DFT results

Compound	Space group	Theory	Remark	Result
BaCa<sub>2</sub>O<sub>2</sub>Se<sub>2</sub>Sr	P3m1	GGA-PBEsol	without LO-TO splitting	highest phonon wavenumber at q = 0 (without LO–TO splitting) 546 cm^-1
ZrMn4Cu	F-43m	DFT-LDA	-	mean density of states in a window of roughly ±0.4 eV centred on E<sub>F</sub> 1.248 states/eV per atom